Compound; Case; Theory; Remark; Mean ICOHP for F-Sr pairs where the added F binds to 2 Sr [eV]; Mean BO(F–Sr) by ICOBI, added F bonded to 2 Sr
tetragonal SrTiO3(001) (SrO termination), clean at the outset, carrying 7.4 adsorbed HF per nm²; 1.21 nm² cell; r²SCAN+rVV10; "a rebuilt layer, which a real surface needn't reach; from a provisional projection"; -1.00; 0.11